Simulation summary

Si(111) covered by 1 ML H (one per top Si atom), etch step (*Si)SiBr3 + HF(g) + H2O(g) → *SiH + H2O(g) + SiBr3F(g) (HF breaking the last Si-Si back bond, with H2O as the proton's relay), 1.15 nm² supercell
functional: RPBE//r2SCAN+rVV10
remark: r2SCAN+rVV10 missed its lab check on barriers; a higher saddle may lie on the way; the saddle covers only a later part of the step
activation barrier relative to the adsorbed state: 2.07 eV
transition-state energy vs. reactants at infinite separation: 1.77 eV

methylated a-SiO<sub>2</sub> representing SiOCH, with surface densities of 2.8 nm⁻² for Si-CH<sub>3</sub> and 1.4 nm⁻² for OH, reaction O-H* + APTES → O-Si(OEt)2(C3H8N)* + EtOH (APTES = (3-aminopropyl)triethoxysilane), surface cell area 1.45 nm²
functional: HSE06-D3(BJ)//r2SCAN+rVV10
remark: r2SCAN+rVV10 missed its lab check on barriers; one patch of a glass that a learned potential made; the slab may have a lower form
activation energy from the adsorbed state: 1.33 eV
E<sub>TS</sub> − E(separated reactants): -0.23 eV

amorphous Si3N4 with 4.3 NH2 and 4.3 NH per nm², reaction nPrCOOH → C4H7O2* + H* (by O-H scission, opening one of the surface's Si-N bonds; nPrCOOH = butanoic acid), 1.16 nm² cell
functional: r2SCAN+rVV10
remark: this method missed its lab check on barriers; its edge-sharing tetrahedra may be unusually reactive; one patch of a glass that a learned potential made; the slab has a lower form
activation energy from the adsorbed state: 0.39 eV
E<sub>TS</sub> − E(separated reactants): -0.74 eV

Cl-covered Si(001)-2×1, reaction P(SiH3)3(g) + Cl* → P(SiH3)2* + SiH3Cl(g) (exchange with a surface group; the two bonds swap partners) at a surface Ge atom next to Ge, 2.36 nm² cell
functional: ωB97M-V//r2SCAN+rVV10 with a CCSD(T) cluster correction
remark: not checked against measurements
activation barrier relative to the adsorbed state: 0.87 eV
saddle-point energy relative to the separated reactants: 0.48 eV
ΔE‡_rev (adsorbed products): 0.83 eV